## Rb3NpF7 (Cm)
r2SCAN results
net magnetization: 0.0 μ_B/atom

## barium chromium palladium arsenide BaCrPdAs2 (I-4m2)
r2SCAN results
net magnetization: 0.0 μ_B/atom

## titanium cobalt rhodium silicide TiCoRhSi (F-43m)
r2SCAN results
net magnetization: 0.5 μ_B/atom

## manganese palladium sulfide MnPdS4 (Imma)
r2SCAN results
net magnetization: 0.0 μ_B/atom

## francium potassium ytterbium fluoride Fr2KYbF6 (Fm-3m)
r2SCAN results
net magnetization: 0.1 μ_B/atom

## Mn-Fe-Al compound Mn2FeAl3 (P4/mmm)
r2SCAN results
net magnetization: 0.5 μ_B/atom

## CuGeO3 (copper metagermanate) (P-1)
r²SCAN+U results
net magnetization: 0.0 μ_B/atom

## potassium cerium plutonium selenide K3CePu2Se6 (C2/m)
r²SCAN+rVV10 results
net magnetization: 0.9 μ_B/atom

## AuSb2F12 (P-1)
r²SCAN+rVV10 results
net magnetization: 0.0 μ_B/atom

## rubidium neptunium titanium oxide RbNpTiO5 (C2/c)
r2SCAN results
net magnetization: 0.2 μ_B/atom

## V-Ir-Pt compound V3IrPt2 (Imma)
r2SCAN results
net magnetization: 0.0 μ_B/atom

## barium uranium plutonium oxide Ba2UPuO6 (I4/m)
r²SCAN+U results
net magnetization: 0.6 μ_B/atom

## magnesium iron iridium oxide MgFeIrO6 (P-31c)
r²SCAN+U results
net magnetization: 0.3 μ_B/atom

## potassium sodium uranium selenide K3NaU2Se6 (C2/m)
r²SCAN+rVV10 results
net magnetization: 0.3 μ_B/atom

## K2MnBr2Cl2 (Immm)
r²SCAN+U+rVV10 results
net magnetization: 0.0 μ_B/atom

## rubidium titanium osmium oxide Rb2TiOs3O12 (C2)
r2SCAN results
net magnetization: 0.1 μ_B/atom

## C12H16Cl2CuN4O2 (P-1)
r²SCAN+rVV10 results
net magnetization: 0.0 μ_B/atom

## La5Sn4 (Pnma)
r2SCAN results
net magnetization: 0.1 μ_B/atom

## lead nickel plutonium oxide Pb2NiPuO8 (Cmmm)
r²SCAN+U results
net magnetization: 0.0 μ_B/atom

## Cu-Co-Ga compound Cu2CoGa (P4/mmm)
r2SCAN results
net magnetization: 0.4 μ_B/atom

## silver niobium fluoride AgNb2F12 (P-1)
r²SCAN+rVV10 results
net magnetization: 0.1 μ_B/atom

## Cu2Fe3Sn(PO4)6 (P1)
r²SCAN+U results
net magnetization: 0.1 μ_B/atom

## lithium iron oxide Li2FeO3 (C2)
r²SCAN+U results
net magnetization: 0.0 μ_B/atom

## titanium vanadium oxide Ti3V5O16 (Cm)
r²SCAN+U results
net magnetization: 0.2 μ_B/atom

## cerium yttrium sulfide CeYS2 (R-3m)
r2SCAN results
net magnetization: 0.3 μ_B/atom

## FeTa2S6 (C2/m)
r²SCAN+rVV10 results
net magnetization: 0.0 μ_B/atom

## Zr-Ni-Al compound ZrNi6Al6 (Immm)
r2SCAN results
net magnetization: 0.1 μ_B/atom

## NbMn4Pt15 (P4/mmm)
r2SCAN results
net magnetization: 0.9 μ_B/atom

## thallium copper uranium sulfide TlCuUS3 (Cmcm)
r2SCAN results
net magnetization: 0.3 μ_B/atom

## Mg14FeGa (Amm2)
r2SCAN results
net magnetization: 0.0 μ_B/atom

## Cr-Ir-Al compound CrIrAl2 (Fm-3m)
r2SCAN results
net magnetization: 0.8 μ_B/atom

## magnesium iron nickel boride Mg2FeNi5B2 (P4/mbm)
r2SCAN results
net magnetization: 0.4 μ_B/atom